First-principles data

HSE06 hybrid DFT run on AlO4Ta (P-4m2) finished: theoretical Eg = 4.5 eV